Calculated properties

| compound | symmetry | method | result |
|---|---|---|---|
| Y4TeSe3 | P63/mmc | G0W0 from r2SCAN | τ_e at 2 eV (G₀W₀) 4.4 fs; λ_IMFP of electrons at an energy of 2 eV (G0W0) 1.7 nm; λ_IMFP of electrons at an energy of 5 eV (G0W0) 0.4 nm; G0W0 hole lifetime at 2 eV 3.5 fs; G0W0 hole inelastic mean free path at 2 eV 1.1 nm |
| strontium orthoborate | No. 167 | HSE06 hybrid DFT | calculated minimum vertical gap between the valence and conduction bands 6.32 eV; calculated E_gap with SO coupling 6.29 eV |
| Nb5Si3B | No. 193 | r2SCAN meta-GGA | net magnetic moment μ 0.00 μB per atom |
| AgHg2InSe4 | No. 121 | r2SCAN+rVV10 | modulus of rigidity (G) 12 GPa; Young's modulus (Y) 33 GPa |